BaIn2UBr8 in P2/m was studied in r2SCAN+U, where its calculated VBM–CBM gap equals 1.1 eV.

C10H20N2O8 in Pc, #7 was studied in HSE06, where its calculated VBM–CBM gap equals 6.5 eV.

Co2RhBr8 in C2/m, #12 was studied in r2SCAN+U+rVV10, where its calculated VBM–CBM gap equals 0.0 eV.

Within r2SCAN+rVV10, AlGeBr5 in Cc, #9 is found to have a calculated VBM–CBM gap of 3.1 eV.

Within r2SCAN, La3Pd4Zn4 in Immm, #71 is found to have a calculated VBM–CBM gap of 0.0 eV.

Mg4MnRh5 in P4/mmm, #123 was studied in r2SCAN, where its calculated VBM–CBM gap equals 0.0 eV.

Within r2SCAN, Cu2CoGa in F-43m is found to have a calculated VBM–CBM gap of 0.0 eV.

BaCo(PO4)2 in C2/m, #12 was studied in HSE06, where its calculated VBM–CBM gap equals 2.1 eV.